First-principles data

Calculations on a sulfur substitutional on silicon in 4H-SiC (space group P6$_{3}$mc) (k configuration on the Si sublattice, M(q = +1) = 1 μ_B, M(q = 0) = 0 μ_B) with r2SCAN (remark: the same atoms are lower as another defect; such values missed their lab check) yield an emission bandwidth at 0 K for hole capture by a center of charge 0 of 0.40 eV. With DD-r²SCAN, we obtain for a lead substitutional on hafnium in monoclinic HfO$_{2}$ (total magnetization (μB): 1 for q = -1, 0 for q = -2) (remark: one charge is never the lowest (negative U); such values missed their lab check) a 0 K emission peak width (FWHM) for capture of a CBM electron by the -1 charge state of 0.59 eV. With HSE06, we obtain for a vacancy of Ga next to interstitial H in InGaZnO4 (space group P2/m) (with its cations ordered, net spin 0 μB at charge 0 and 1 μB at charge -1, in a metastable form at charge 0) (remark: one charge is never the lowest (negative U); a lower electronic state was found; one charge would lose its carrier to a band; such values missed their lab check) a 0 K emission peak width (FWHM) for capture of a CBM electron by the 0 charge state of 0.33 eV. With HSE06, we obtain for C on O's site in beta-Ga2O3 (space group C2/m) (on the O site with 3 Ga neighbours at a mean 1.91 Å, net spin 1 μB at charge +3 and 0 μB at charge +2, in a metastable form at charge +3) (remark: it has rearranged away from the named sites; one charge is never the lowest (negative U); such values missed their lab check) a 0 K emission peak width (FWHM) for capture of a CBM electron by the +3 charge state of 0.58 eV. With r2SCAN, we obtain for a gold interstitial defect in alpha-Al$_{2}$O$_{3}$ (total magnetization (μB): 1 for q = 0, 0 for q = -1) (remark: one charge is never the lowest (negative U); such values missed their lab check) a 0 K emission peak width (FWHM) for capture of a CBM electron by the 0 charge state of 0.53 eV and an emission bandwidth at 0 K for hole capture by a center of charge -1 of 0.57 eV. With DD-r²SCAN, we obtain for a gold interstitial defect in quartz (SiO$_{2}$) (space group P3$_{2}$21) (M$_{tot}$ = 1 μ_B at q = 0, M$_{tot}$ = 0 μ_B at q = -1, metastable state at q = -1) (remark: one charge is never the lowest (negative U); such values missed their lab check) a 0 K emission peak width (FWHM) for capture of a CBM electron by the 0 charge state of 0.65 eV and an emission bandwidth at 0 K for hole capture by a center of charge -1 of 0.61 eV. Calculations on a mercury substitutional in cubic diamond (C) (total magnetization (μB): 3 for q = +1, 2 for q = 0) with r2SCAN (remark: the spin is unsure; such values missed their lab check) yield an emission bandwidth at 0 K for hole capture by a center of charge 0 of 0.19 eV. With HISS, we obtain for a vacancy of Si next to a vacancy of Si in diamond cubic Si (space group Fd-3m) (net spin 0 μB at charge 0 and 1 μB at charge -1) (remark: may be a broken-symmetry spin state; the spin is unsure; such values missed their lab check) a 0 K emission peak width (FWHM) for capture of a CBM electron by the 0 charge state of 0.09 eV.